{"compound": "Nb(110)/CuAl₂(110)", "method": "r²SCAN+rVV10", "ideal work of separation (W_sep) [J/m2]": 3.57, "shortest interfacial contact distance [angstrom]": 2.67, "junction contact potential [eV]": 0.249}
{"compound": "Hf9W4B", "space_group": "P63/mmc", "method": "r²SCAN", "calculated band-gap energy [eV]": 0.00}
{"compound": "Pd(110)/NaInSe₂(10-14)", "method": "r²SCAN+rVV10", "shortest interfacial contact distance [angstrom]": 2.41, "potential step due to the interface dipole [eV]": 0.760}
{"compound": "CsAuCl₃(112) deposited on rhombohedral GeTe(11-20)", "method": "r²SCAN+rVV10 with HSE06 band edges", "valence band offset of CsAuCl₃ with respect to GeTe [eV]": -1.15, "conduction band offset of CsAuCl₃ with respect to GeTe [eV]": -1.01}
{"compound": "MgCuGa", "space_group": "Amm2, No. 38", "method": "r²SCAN", "B_0 [GPa]": 87}
{"compound": "Mg(0001) deposited on Ca₂PI(0001)", "method": "r²SCAN+rVV10 with HSE06 band edges", "remark": "this method failed a lab check: a barrier's change between two metals on one substrate", "n-type Schottky barrier [eV]": 0.409, "p-type Schottky barrier [eV]": 1.92}
{"compound": "GaNbF₆(2-1-16) slab", "space_group": "R-3, No. 148", "method": "r²SCAN", "surface energy [J/m2]": 0.05}
{"compound": "YAlTe₃", "space_group": "Pnma, No. 62", "method": "r²SCAN", "total magnetic moment per atom [μ_B/atom]": 0.00}